amorphous In-Ga-Zn-O (In:Ga:Zn = 1:4:1), O atom (bonded to 3 Ga; 3.29 Å from the defect) at an O vacancy (charge 0; the missing O was bonded to 1 In, 1 Ga and 1 Zn; nearest metals Ga at 1.5 Å, In at 1.6 Å, Zn at 2.2 Å, Ga at 3.3 Å and Ga at 3.6 Å) by r2SCAN meta-GGA (remark: such values missed their lab check; a learned potential made the glass) → quadrupole coupling C_Q of ¹⁷O 4.37 MHz, field-gradient asymmetry η 0.51
ordered Hf0.5Zr0.5O2 (Pc), C substituting for O, O site, CN = 2 Hf + 2 Zr, ⟨d⟩ = 2.19 Å, M = 1 μB (q = +3) and 0 μB (q = +2) by HISS (remark: it has rearranged away from the named sites; the host also self-traps holes; such barriers missed their lab check, and real ones can be far lower) → classical capture barrier from the configuration-coordinate curves (hole capture at charge +2) 1.14 eV, Marcus capture barrier (hole capture at charge +2) 1.16 eV
baddeleyite-type HfO2, Sc–Si defect pair (Sc_Hf–Si_Hf), charge 0, spin 1/2, about C1 symmetry, nucleus: Si with 5 O at 1.67 to 1.84 Å, part of the defect, 1.73 Å from the atom with the most spin by r2SCAN on HSE06 geometries (remark: a lower, rearranged state exists) → net spin on the atom (in its Voronoi cell) -0.004 electrons
hydroxylated α-Al2O3(0001) slab carrying 15.3 bridging OH groups per square nanometre, reaction O-H* + Al(acac)3 → O-Al(acac)2* + Hacac (first ligand exchange), in-plane supercell area of 1.37 nm² by rev-vdW-DF2//r2SCAN+rVV10 (remark: r2SCAN+rVV10 missed its lab check on barriers; a higher saddle may lie on the way; other bonds change too) → overall barrier (largest rise from any state to a later one, desorption included) 1.39 eV
the aqueous cleavage of the Hf-O bond of Hf(OH)2F-OHf(OH)3 (a cluster model of HfO2) by H3PO4, 3 further explicit waters, etchant at 1 mol/L, a path on which the metal first binds the new group by LC-ωPBE-D3(BJ)/SMD//B3LYP-D4 (remark: this method missed its lab check; includes the metal's uptake of water; the metal may hold too few waters; forms with a further bridge, which can be much lower, were left out) → Gibbs energy of the first transition state relative to the separated reactants (Hf-O forms, 25 °C) -102.3 kJ/mol, Gibbs energy of the first intermediate relative to the separated reactants (with the bond whole and a new group other than water on the metal, 25 °C) -162.3 kJ/mol, Gibbs energy of the second transition state relative to the separated reactants (H transfer, 25 °C) -147.6 kJ/mol, Gibbs energy of the second intermediate relative to the separated reactants (with the bond whole and a new group other than water on the metal, 25 °C) -160.1 kJ/mol, Gibbs energy of the third transition state relative to the separated reactants (Hf-O breaks, 25 °C) -115.7 kJ/mol
reaction Si2H6* → 2 SiH3* on Ni-terminated δ-Ni2Si(100) (axes b < a < c) precovered with 5.7 Cl per nm², in-plane cell area 1.05 nm² by rev-vdW-DF2 (remark: this method missed its lab check on clean surfaces' barriers; a lower path, on which other bonds change too, may exist) → reverse activation barrier from the separately adsorbed products 2.21 eV, energy of the transition state relative to the gas-phase reactant -0.51 eV
Si(110), with one F on each top Si atom, etch step (*Si)SiF3 + Br(g) → *Si• + SiBrF3(g) (Br• breaking the last Si-Si back bond; once the site has reacted with 2 F2), 1.25 nm² cell by rev-vdW-DF2//r2SCAN+rVV10 (remark: not checked against measurements) → desorption energy of the gaseous product 0.23 eV
amorphous In-Ga oxide (In:Ga = 1:1), O atom (bonded to 3 In and 1 Ga; 3.33 Å from the defect) at an O vacancy holding two H (charge +2; as one H on metal and a hydroxyl; the missing O was bonded to 3 In and 1 Ga; nearest metals In at 2.0 Å, In at 2.2 Å, Ga at 2.4 Å, In at 2.8 Å and In at 3.8 Å) by r2SCAN meta-GGA (remark: not checked against measurements; a learned potential made the glass; without the cell's charged background, about 0.2 eV higher per unit of positive charge; with the core hole its sign may differ) → initial-state O 1s binding-energy shift (relative to its element's mean in the defect-free film) 0.34 eV, initial-state O 1s binding-energy shift (relative to the same atom without the defect) -0.01 eV
atomic C adsorbed on Al-terminated D023-ZrAl3(110) by rev-vdW-DF2 → net Bader charge on the adsorbate -2.33 e, work function change on adsorption (one adsorbate per 1.47 nm²) 0.04 eV, highest harmonic wavenumber of the adsorbate 857 cm-1
amorphous In-Zn-O with In:Zn = 5:1, metal with a share of the trapped electrons at interstitial H (charge -1; with two electrons trapped on metals) by LAK on r2SCAN geometries (remark: such values missed their lab check, which had only other elements; a learned potential made the glass; most sites may ionize in a larger cell; some sites aren't minima in HSE06; most sites include a lasting rearrangement of the glass; most sites are probably less stable than at charge +1) → size of the quadrupole coupling C_Q of ¹¹⁵In (mean over 44 sites where that is In) 261 MHz, size of the quadrupole coupling C_Q of ¹¹⁵In (lowest of 44 sites where that is In) 91 MHz, size of the quadrupole coupling C_Q of ¹¹⁵In (highest of 44 sites where that is In) 435 MHz, scatter (1σ) of the size of the quadrupole coupling C_Q of ¹¹⁵In (over 44 sites where that is In) 92 MHz, size of the quadrupole coupling C_Q of ¹¹⁵In (mean over the 13 sites where it's bonded to 3 O) 348 MHz, size of the quadrupole coupling C_Q of ¹¹⁵In (mean over the 17 sites where it's bonded to 4 O) 209 MHz
gas-phase dissociation AlMe(NMe2)⁺ → AlMe + NMe2⁺ (rearranged) by ωB97M-V//ωB97X-D3(BJ) (remark: not checked against measurements) → dissociation energy at 0 K 1.86 eV
InN (space group P63mc) with 2.78% Te occupancy of the N sites (8.9×10²⁰ Te atoms per cm³), regularly spaced neutral dopants, constrained to the pristine r2SCAN cell, no SO coupling by HSE06 on r2SCAN geometries (remark: not checked against measurements) → dopant scattering potential for electrons (rms matrix element times cell volume, between states 0.55 Å⁻¹ apart and 1.44 eV from the band edge) 61 eV Å³
outward diffusion of B at the Al/Ru-terminated RuAl(110) surface, 1.3 B atoms/nm², from its most stable site up to 2.15 Å deep to that on the surface by rev-vdW-DF2 + harmonic transition-state theory (remark: not checked against measurements) → log10 of the rate constant in s⁻¹ (200 °C) 9.8, log10 of the rate constant in s⁻¹ (300 °C) 10.3, log10 of the rate constant in s⁻¹ (400 °C) 10.8
Si dangling bond back-bonded to three O atoms near the SiO2/Si(110) interface, 4.3 Å into the amorphous SiO2 from interface 2, total charge 0, reaction: Si-H + H′2 → Si-H′ + HH′ by HSE06 hybrid DFT (remark: one path at one site in one model; this method missed its lab check) → reaction energy (final less initial state) -0.10 eV
[Pt(C2H3O2)(OH)(H2O)2]⁰(aq), square planar, singlet, ligand bound by 1 carboxyl O; ligand, in any protonation state: acetate by ωB97M-V/SMD//B3LYP-D4 with 12 explicit outer waters → total intrinsic atomic orbital charge on the outer waters 0.05 e
Se on Si's site near the interface of pseudomorphic Si0.75Ge0.25 on Si(001), 2.0 Å into the Si from interface 1, at a site bonded to 4 Si, Fermi level at the VBM of Si0.75Ge0.25, against trigonal Se and Si by HISS (remark: one site in one model; not checked against measurements) → formation energy (charge +2) 0.47 eV, formation energy (charge +1) 0.98 eV, formation energy (charge 0) 1.88 eV
InGaZnO4 (amorphous), O atom (bonded to 1 In, 1 Ga and 2 Zn; 2.88 Å from the defect) at an O vacancy holding one H (charge -1; as H on metal; the missing O was bonded to 3 In and 1 Zn; nearest metals In at 2.1 Å, In at 2.1 Å, In at 2.4 Å, Zn at 2.4 Å and Zn at 3.0 Å) by LAK on r2SCAN geometries (remark: such values missed their lab check; a learned potential made the glass; it may ionize in a larger cell; metals trap two of the electrons, and in HSE06 such forms are almost never as stable as charge +1) → quadrupole coupling C_Q of ¹⁷O 3.30 MHz
the aqueous cleavage of the Si-O bond of Si(OH)F2-OH by F⁻, 3 further explicit waters, etchant at 1 mol/L, associative path by DLPNO-CCSD(T)/CBS//B3LYP-D4 plus ωB97M-V/SMD solvation (remark: this method missed its lab check; in ωB97M-V/SMD it lies below a neighboring minimum, so is no barrier from that side) → Gibbs energy of the second transition state relative to the separated reactants (2 H transfers, 25 °C) 70.5 kJ/mol, Gibbs energy of the third transition state relative to the separated reactants (Si-O breaks and H transfer, 25 °C) 70.5 kJ/mol
monoclinic ZrO2 (P21/c), Nb–vacancy defect pair (Nb_Zr–V_O), charge -1, spin 1, on the O site with 4 Zr at a mean 2.21 Å, about C1 symmetry, nucleus: Nb with 6 O at 2.12 to 2.27 Å, part of the defect and with the most spin by HSE06 hybrid DFT (remark: transition-metal guests' couplings missed their lab check; the orbital term is left out, and may be large) → axial ⁹³Nb hyperfine coupling b (A∥ = a + 2b) 23.9 MHz
amorphous In-Ga-Zn-O (In:Ga:Zn = 1:3:6), O atom (bonded to 2 Ga and 1 Zn; 2.84 Å from the defect) at an O vacancy (charge +2; the missing O was bonded to 1 Ga and 3 Zn; nearest metals Zn at 2.2 Å, Ga at 2.3 Å, Zn at 2.5 Å, Zn at 2.6 Å and Ga at 3.1 Å) by LAK on r2SCAN geometries (remark: such values missed their lab check; a learned potential made the glass; includes a lasting rearrangement of the glass) → quadrupole coupling C_Q of ¹⁷O 3.95 MHz
interstitial O near the interfaces of the HfO2/SiO2 stack on Si(001), depth 0.6 Å in Si at interface 1 (top (001) Si face against SiO2), bonded to 2 Si in charge state 0 and to 2 Si in charge state -2 by HISS (remark: one site in one model; its rebonding leaves an atom further out short of a bond; the defect moves or rebonds away from this site; not converged with the cell's size; its depth differs with its charge; the same calculation in HSE06 missed its lab check) → effective correlation energy U (charge -1) -2.52 eV
isolated Zr atom on a single WS2 layer by transition-state theory on rev-vdW-DF2 with r2SCAN+rVV10's prefactor (remark: the same calculation in r2SCAN+rVV10 missed its lab check on barriers; a closer site of lower spin may have been missed; the adatom is metastable, as it's lower once it enters or rearranges the surface) → rate per path of hopping in the easiest direction (25 °C) 1300 s⁻¹, rate per path of hopping in the easiest direction (100 °C) 130000 s⁻¹, rate per path of hopping in the easiest direction (250 °C) 2.4e+07 s⁻¹, rate per path of hopping in the easiest direction (400 °C) 4.4e+08 s⁻¹
amorphous In-Zn-O with In:Zn = 1:2, O atom (bonded to 1 In and 3 Zn; 3.05 Å from the defect) at an O vacancy (charge 0; the missing O was bonded to 2 In and 1 Zn; nearest metals In at 1.6 Å, Zn at 1.6 Å, In at 2.1 Å, Zn at 2.9 Å and Zn at 3.2 Å) by r2SCAN meta-GGA (remark: such values missed their lab check; a learned potential made the glass) → quadrupole coupling C_Q of ¹⁷O -1.95 MHz, field-gradient asymmetry η 0.81
zinc-blende GaAs (F-43m), N–vacancy defect pair (N_As–V_As), charge +3, atom: As with 4 Ga at 2.45 to 2.51 Å, 3.9 Å from the defect by HSE06 ΔSCF on r2SCAN geometries (remark: such values missed their lab check; one k-point can split like atoms by about 0.3 eV) → core-level As 3d binding-energy shift (relative to the perfect crystal) 0.80 eV